{"formula": "AuSiP", "sg": "R3m", "xc": "r2SCAN+rVV10", "formation energy per atom [eV atom⁻¹]": -0.21}
{"formula": "SSeTa", "sg": "P6_3mc", "xc": "r2SCAN+rVV10", "formation energy per atom [eV atom⁻¹]": -1.08}
{"formula": "orthorhombic Ga2Se3", "measured": "Ga2Se3 (phase not stated): formation enthalpy -406 kJ/mol", "xc": "DFT-PBE", "formation energy per atom [eV atom⁻¹]": -0.58}
{"formula": "RbBi2CuTe2Se2", "sg": "Cmcm", "xc": "r2SCAN+rVV10", "formation energy per atom [eV atom⁻¹]": -0.52}
{"formula": "MnTa3O6", "sg": "Immm", "xc": "DFT-PBE", "formation energy per atom [eV atom⁻¹]": -2.25}
{"formula": "CsRb4F5", "sg": "R-3m", "xc": "r2SCAN+rVV10", "formation energy per atom [eV atom⁻¹]": -2.91}
{"formula": "K3Mg2PbBi3", "sg": "P2/c", "xc": "r2SCAN+rVV10", "formation energy per atom [eV atom⁻¹]": -0.49}
{"formula": "CsMgH3", "sg": "Pmmn", "xc": "DFT (r2SCAN)", "formation energy per atom [eV atom⁻¹]": -0.34}
{"formula": "Ba2O7SrZr2", "sg": "Cc", "xc": "DFT (r2SCAN)", "formation energy per atom [eV atom⁻¹]": -3.47}
{"formula": "Li2Mg3Te4", "sg": "P-43m", "xc": "HSEsol", "formation energy per atom [eV atom⁻¹]": -1.05}
{"formula": "Li4O5W", "sg": "I4", "xc": "r2SCANh", "formation energy per atom [eV atom⁻¹]": -2.35}
{"formula": "SrP2O3N2", "sg": "Cm", "xc": "DFT-PBE", "formation energy per atom [eV atom⁻¹]": -1.77}
{"formula": "BrCl2La2", "sg": "C2/m", "xc": "r2SCAN+rVV10", "formation energy per atom [eV atom⁻¹]": -2.13}
{"formula": "rock-salt HoO", "xc": "DFT (r2SCAN)", "formation energy per atom [eV atom⁻¹]": -3.01}
{"formula": "Mn7Ge2", "sg": "P-3m1", "xc": "DFT-PBE", "formation energy per atom [eV atom⁻¹]": -0.05}
{"formula": "H6N2P4S4", "sg": "P1", "xc": "r2SCAN+D4", "formation energy per atom [eV atom⁻¹]": -0.24}